Computed values

Within DFT (r2SCAN), Rh2O3(II)-type Fe$_2$O$_3$ (Pbcn) is found to have a unit cell dimension a of 7.459 Å, a cell length b of 5.102 Å, a lattice constant c of 5.255 Å, a density ρ of 5.304 g/cm³, a ⟨d$_{NN}$⟩ of 1.978 Å and a min. Fe–1NN distance of 1.977 Å. As measured, Fe2O3 (hematite, R-3c) has a density of 5200 kg/m³ (293 K). KNa2AsO4 (I-42m) was studied in DFT (PBEsol), where its polycrystalline shear modulus in the Voigt-Reuss-Hill approximation equals 20.78 GPa, its VRH Young's modulus equals 53.85 GPa, its VRH Poisson's ratio equals 0.296, its polycrystalline longitudinal sound velocity equals 4.821 km/s and its polycrystalline transverse sound velocity equals 2.597 km/s. Al$_2$TeO$_6$ (P$\bar{3}$1m) (+1.5% biaxial strain parallel to (11$\bar{2}$0)) was studied in DFT-LDA, where its calculated VBM–CBM gap equals 1.74 eV. WNb$_2$HfO$_{10}$ (P4) (pressure: 10 GPa) was studied in AM05, where its effective mass of electrons equals 1.56 m_0.